Computed values

When the reaction W-O + HCl → W-Cl + H-O of one molecule with one W-O bond in a-WO$_{3}$ (at one 1.7 Å bond picked for a low transition state, with the attacked W bonded to 5 O, and the leaving O to 1 W, at the transition state) is calculated with r²SCAN+rVV10 (remark: a learned potential made the glass; other bonds change too; its cells are open ones, with large voids; the attacked bond doesn't fully break), the Bader charge on the attacked W atom is 3.02 e, the net Bader charge on the departing O is -0.92 e, the Bader charge q of the Cl from the incoming molecule is -0.48 e and the net Bader charge on the transferring H is 0.50 e.